PBE0 run on triclinic Sr12Al14O33 in P1 finished: ΔHf = -3.13 eV atom⁻¹
r²SCAN run on monoclinic Cu2Al2SeS3 in C2 finished: ΔHf = -0.91 eV atom⁻¹